Calculated properties

[PBE] Sr10Ge3Si3 (F222) (remark: doubtful: it includes the strain energy of another functional's geometry): formation energy = -0.6 eV per atom
[PBE] ScCuMn2S4 (P4/mmm): formation energy = -0.5 eV per atom
[PBE] MnSnSe3 (R3): formation energy = -0.4 eV per atom
[PET-MAD-S 1.6 (machine-learned potential)] MgHgSe2 (R-3m): formation energy = -0.7 eV per atom
[PBE+D3(BJ)] Au2In6Sn (P-3m1) (remark: doubtful: it includes the strain energy of another functional's geometry): formation energy = -0.1 eV per atom
[r2SCAN] SrRuO3 (Imma) (remark: doubtful: it includes the strain energy of another functional's geometry): formation energy = -2.0 eV per atom
[r2SCAN] Ag2S (Cmcm), initial space group Cmcm: formation energy = -0.1 eV per atom [expt.: Ag2S (P21/c): formation enthalpy = -32.6 kJ/mol]
[TPSS] InBN2 (P-6m2) (remark: doubtful: it includes the strain energy of another functional's geometry): formation energy = 1.3 eV per atom
[PET-OMAD-S (machine-learned potential)] In2GaAlAs4 (Pmm2): formation energy = -0.3 eV per atom
[PBE+U] K3Ni2F7 (I4/mmm): formation energy = -2.7 eV per atom
[rSCAN] Hg3SnSe2Te2 (Pmmm) (remark: doubtful: it includes the strain energy of another functional's geometry): formation energy = -0.2 eV per atom
[PBE] SrMnAsBi (I4/mmm): formation energy = -0.6 eV per atom
[PBEsol] In4Al3GaS12 (R3) (remark: doubtful: it includes the strain energy of another functional's geometry): formation energy = -0.7 eV per atom
[PET-MAD-S 1.6 (machine-learned potential)] LaIr3Si2 (P6/mmm): formation energy = -1.0 eV per atom
[rSCAN] Mo3ReTe8 (Pmm2) (remark: doubtful: it includes the strain energy of another functional's geometry): formation energy = -0.2 eV per atom
[PET-OMat-S (machine-learned potential)] Au2InSb (P4/mmm) (remark: doubtful: it relaxed to a cell whose proportions differ from the given one's by over 8%): formation energy = 0.0 eV per atom
[LAK] AuCu2 (P-3m1) (remark: doubtful: it includes the strain energy of another functional's geometry): formation energy = 0.1 eV per atom
[PBE] Sm3Ni4Si4 (I-43m): formation energy = -0.7 eV per atom
[PBEsol] ZrNb3Mo2C3 (P3m1) (remark: doubtful: it includes the strain energy of another functional's geometry): formation energy = -0.4 eV per atom
[PET-OMat-S (machine-learned potential)] Ge2Sc2Te5 (Cm): formation energy = -0.7 eV per atom
[PET-MAD-S 1.6 (machine-learned potential)] Ga5P4As (I-4m2): formation energy = -0.5 eV per atom
[LDA] CoPt4Pd3Si8 (Pm) (remark: doubtful: it includes the strain energy of another functional's geometry): formation energy = -0.7 eV per atom
[PET-OMAD-S+D3(BJ) (machine-learned potential)] YScInN3 (P3m1): formation energy = -1.4 eV per atom
[MACE-MPA-0 (machine-learned potential)] Fe3Ge (Pm-3m): formation energy = -0.1 eV per atom
[PBE] Pb2FeNbO6 (P4/mmm) (remark: doubtful): formation energy = -1.8 eV per atom
[WC] Pt2Sn3 (P63/mmc) (remark: doubtful: it includes the strain energy of another functional's geometry): formation energy = -0.5 eV per atom
[PBE] H2FeSeO5 (C2/c): formation energy = -0.8 eV per atom
[PBEsol] Bi2S3, sheet: formation energy = -0.4 eV per atom
[PBEsol] GeSb2S2Te2 (I-4m2): formation energy = 0.0 eV per atom
[PBE] Cd5S3SeTe (Imm2): formation energy = -0.6 eV per atom
[PBEsol] ZrW3O8 (P1): formation energy = -2.1 eV per atom
[r2SCAN] MoP (P-6m2): formation energy = -0.7 eV per atom